First-principles data

scalar-relativistic MP2 predicts that a free pair of neutral rhenium and thallium atoms (lowest electronic state found, relative to the separate atoms) (remark: not checked against measurements; lacks spin-orbit coupling, which matters here; less sure, as one determinant describes the pair poorly) has an interaction energy (2.2 Å apart) of 2.011 eV and an interaction energy (2.6 Å apart) of -0.120 eV.
scalar-relativistic MP2 gives a free pair of neutral osmium and mercury atoms (lowest electronic state found, relative to the separate atoms) (remark: not checked against measurements) an interaction energy (0.45 Å apart) of 7973.8 eV, an interaction energy (1 Å apart) of 342.1 eV and an interaction energy (1.1 Å apart) of 216.2 eV.